Calculated properties

When holes in K$_{2}$ZnCr$_{4}$O$_{14}$·2H$_{2}$O (P-1) is calculated with HSE06 + spin-orbit coupling (remark: The holes are so heavy that they may hop rather than move in bands, which the calculation assumes), the thermoelectric power (TEP) at room temperature with doping of 1e+18 per cubic centimetre is 721 μV/K, the thermoelectric power (TEP) at room temperature with doping of 1e+19 per cubic centimetre is 523 μV/K, the thermoelectric power (TEP) at room temperature with doping of 1e+20 per cubic centimetre is 326 μV/K and the thermoelectric power (TEP) at room temperature with doping of 1e+21 per cubic centimetre is 139 μV/K. We ran r2SCAN + spin-orbit coupling on TiFeRhSi (F-43m) and found that its m$_{L}$(Fe) with spins along the c direction is 0.018 Bohr magnetons and its m$_{orb}$(Fe) for M ∥ a is 0.019 Bohr magnetons. When ScY$_{2}$C$_{2}$ (C2/m) is calculated with r2SCAN meta-GGA, the volume is 19.0 Å³ per atom. We ran r2SCAN meta-GGA on GaAuMg$_{2}$Sr (I4mm) and found that its electric field gradient V$_{zz}$ at Au is -15.8 ×10²¹ V/m², its Au-site field-gradient asymmetry parameter is 0.00, its Au NQCC (absolute value) is 209 MHz and its highest ν$_{NQR}$(Au) is 105 MHz. We ran r2SCAN with HSE06 band edges on interstitial Sc in calcite-type ScBO3 (R-3c) (in the growth that favours it most) and found that its energy of defect formation with the Fermi level at the gap centre is 1.75 eV. We ran r2SCAN meta-GGA on Pt$_{4}$PdFe (P4/mmm) and found that its A^U is 0.78. We ran r2SCAN with HSE06 band edges on a vanadium-for-Mg substitution in TiMg$_{3}$SrN$_{4}$ (I4$_{1}$/a) (crystallographic site 16f, atomic coordinates (0.02, 0.41, 0.06)) and found that its (-1/-2) charge transition level below the CBM is 0.03 eV. We ran r2SCAN meta-GGA on the 197Au Mössbauer spectrum of Au$_{4}$Pd$_{2}$Pu (I4/mmm) and found that its QS(Au) is 2.49 mm/s, its electric field gradient V$_{zz}$ at Au is 21.0 ×10²¹ V/m² and its Au-site field-gradient asymmetry parameter is 0.86. We ran r2SCAN with HSE06 band edges on a vanadium-for-Al substitution in BaAl(BO$_{3}$)F$_{2}$ (BABF) (P-62c) and found that its luminescence band width at room temperature for capture of an electron by the defect with charge +1 is 0.87 eV. We ran r2SCAN meta-GGA on MgBeSe2 (Cm) (remark: signs depend on the cell's orientation) and found that its EO coefficient r31 is 0.08 pm/V and its EO coefficient r53 is -0.06 pm/V. When SrCa2IrO5 (Immm) is calculated with r2SCAN shifted to the HSE06 gap, the refractive index n (λ → ∞) is 3.43 and the n at 589 nm is 1.42. When Li2Mg3Au2Cd (P-4m2) is calculated with r2SCAN meta-GGA, the electric field gradient V$_{zz}$ at Li is -0.01 ×10²¹ V/m², the electric field gradient V$_{zz}$ at Au is 1.45 ×10²¹ V/m², the Au-site field-gradient asymmetry parameter is 0.64, the Au NQCC (absolute value) is 19.2 MHz and the highest ν$_{NQR}$(Au) is 10.2 MHz. We ran r2SCAN meta-GGA on Zn$_{3}$Pt$_{2}$Y (P6/mmm) and found that its electric field gradient V$_{zz}$ at Pt is 5.09 ×10²¹ V/m² and its Pt-site field-gradient asymmetry parameter is 0.00. When orthorhombic α-copper(I) thiocyanate (based on the r2SCAN crystal structure) is calculated with G0W0 from r2SCAN, the calculated electronic band gap is 4.02 eV. In the lab, CuSCN (phase not stated) shows a band gap of 3.4 eV (p-type). When PtCu4Au2 (I4/mmm) is calculated with r2SCAN meta-GGA, the electric field gradient V$_{zz}$ at Pt is 8.73 ×10²¹ V/m² and the Pt-site field-gradient asymmetry parameter is 0.00. When electrons in SrBa$_{3}$Si$_{2}$ (Pmc2$_{1}$) is calculated with r2SCAN + spin-orbit coupling (remark: The undoped crystal's own electrons and holes change the coefficient by 10 μV/K or more up to 10¹⁸ per cm³ at 600 K and up to 10¹⁹ at 900 K, and the second set's often at heavier doping and lower temperature too. Those values hang on the gap, and on giving electrons and holes the same relaxation time. r2SCAN usually makes a gap too narrow. HSE06 gives these bands a gap of 0.60 eV), the maximum S²σ/τ at 600 K is 12 ×10¹⁰ W/(m K² s). When NaZr2(AsO4)3 (R-3c) (at 300 K) is calculated with r2SCAN meta-GGA, the specific-heat-weighted anharmonic phonon linewidth in percent of frequency is 3.9. We ran r2SCAN meta-GGA on the 197Au Mössbauer spectrum of AuSiF$_{6}$ (P-1) and found that its QS(Au) is -2.72 mm/s, its electric field gradient V$_{zz}$ at Au is -25.4 ×10²¹ V/m² and its Au-site field-gradient asymmetry parameter is 0.23. We ran r2SCAN with HSE06 band edges on the point defect Nb$_{W}$ in Sr$_{3}$WO$_{6}$ (tristrontium tungstate) (P2$_{1}$/c) (defect formation energy minimized over growth conditions) (remark: further charges may be stable) and found that its energy of defect formation with the Fermi level at the gap centre is 0.10 eV. We ran r2SCAN meta-GGA on IrPtBa$_{2}$O$_{6}$ (C2/m) and found that its calculated electronic band gap is 0.26 eV. When In$_{5}$La$_{3}$O$_{12}$ (Ia-3d) (at a temperature of 300 K) is calculated with r2SCAN meta-GGA, the lattice thermal conductivity κ$_{L}$ is 4.6 W/m-K, the lattice thermal conductivity κ$_{l}$ in the absence of isotopic disorder is 4.6 W/m-K, the lattice contribution to the thermal conductivity with 100 nm grains is 2.6 W/m-K, the phononic thermal diffusivity is 2.0 mm²/s, the isochoric heat capacity Cv is 2.28 MJ/(m³ K) and the specific-heat-weighted anharmonic phonon linewidth in percent of frequency is 2.5. We ran r2SCAN meta-GGA on Al$_{5}$GaSrBa$_{4}$ (P-6m2) and found that its electric field gradient V$_{zz}$ at Sr is -2.47 ×10²¹ V/m², its Sr-site field-gradient asymmetry parameter is 0.02, its Sr NQCC (absolute value) is 18.2 MHz, its highest ν$_{NQR}$(Sr) is 3.03 MHz, its electric field gradient V$_{zz}$ at Ga is 6.11 ×10²¹ V/m² and its Ga-site field-gradient asymmetry parameter is 0.01. When the PdBi$_{2}$–1L PbI$_{2}$ interface is calculated with r2SCAN+rVV10 with HSE06 band edges (remark: this method failed a lab check: a barrier's change between two contacts, against spectra), the n-SBH is -0.424 eV. When interstitial Ta in GeTa2O6 (Cc) is calculated with r2SCAN with HSE06 band edges (remark: further charges may be stable), the classical barrier height E$_{b}$ for nonradiative h⁺ capture at q = +3 is 0.23 eV.